Calculated properties

At the HISS+SOC level, TiPtS3Se [P3m1] (+0.8% biaxial strain in the (0001) plane) shows a calculated energy gap of 0.73 eV.

According to HSE06, ZnSiN₂ [#166] (under uniaxial strain of +1% in the [0001] direction) has a calculated energy gap of 3.69 eV.